## TiSi (titanium monosilicide) (Pnma), Ir(Si), Δμ_i ≤ 0 and vacancy E_f ≥ 0 as the only bounds on the rich limits, no limits from other compounds
optB86b-vdW on r2SCAN geometries results
remark: not checked against measurements
heat of solution of bulk iridium at the Ti-rich limit: -0.73 eV
heat of solution of bulk iridium at the Si-rich limit: 0.81 eV

## RuSi (ruthenium monosilicide) (Pm-3m), V_Si–Br complex, Br with 8 Ru and 6 Si neighbors, including Si vacancy formation, chemical potentials from gaseous Br2 for Br and the pure element for Si
r2SCAN+rVV10 on rescaled r2SCAN geometries results
remark: not checked against measurements
solution energy without ZPE correction: 5.17 eV
ZPE-corrected solution energy (ZPE from r2SCAN): 5.19 eV

## ZrB2 (zirconium boride) (P6/mmm), K(Zr)
optB86b-vdW on r2SCAN geometries results
remark: not checked against measurements; may not be converged with the cell's size
K impurity formation energy, referenced to bulk K and bulk Zr: 7.01 eV

## ZrC (Fm-3m), Ir on Zr's site, rich limits set by the pure elements or spontaneous vacancies, ignoring other compounds
RPBE on r2SCAN geometries results
remark: not checked against measurements
heat of solution of bulk iridium at the Zr-rich limit: 3.41 eV
heat of solution of bulk iridium at the C-rich limit: 2.53 eV

## WN (Pm-3m), Os on N's site
RPBE on r2SCAN geometries results
remark: not checked against measurements
dissolution energy of Os with bulk Os and N2 as reference states: 2.97 eV

## IrSi (iridium monosilicide) (Pnma), Co(Si), Δμ_i ≤ 0 and vacancy E_f ≥ 0 as the only bounds on the rich limits, no limits from other compounds
optB86b-vdW on r2SCAN geometries results
remark: not checked against measurements
heat of solution of bulk cobalt at the Ir-rich limit: 1.63 eV
heat of solution of bulk cobalt at the Si-rich limit: 2.92 eV

## Nb2N (niobium subnitride) (P-31m), Cl(i), ground-state site, Cl source: HCl, by-product: H2
r2SCAN+rVV10 on rescaled r2SCAN geometries results
remark: not checked against measurements; the lowest interstitial has a host atom off its site, which may take a high barrier to reach; in the undisturbed crystal it would dissolve less, bind to vacancies more strongly and perhaps move faster
solution energy without ZPE correction: 4.46 eV
ZPE-corrected solution energy (ZPE from r2SCAN): 4.48 eV

## Ta2C (ditantalum carbide) (P-3m1), Sb(C)
RPBE on r2SCAN geometries results
remark: not checked against measurements
dissolution energy of Sb with bulk Sb and diamond as reference states: 8.72 eV